Simulation summary

Crystal, Space group, Case, experimental value, Method, Calculated smallest direct gap [eV]
ordered Mg0.5Cd0.5Se, R3m, -, -, GLLB-SC, 2.658
zinc-blende aluminum phosphide, -, +3.6% shear strain between [110] and [001], unstrained AlP (F-43m): smallest direct gap = 3.56 eV (300 K), DFT (PBEsol), 2.904
GaAs (gallium arsenide), -, -1.5% biaxial strain in the (111) plane, unstrained GaAs (F-43m): band gap = 1.4 eV (300 K), GW (G0W0@LDA), 1.098
dolomite (CaMgC2O6), -, -, -, HSE06@PBE, 7.728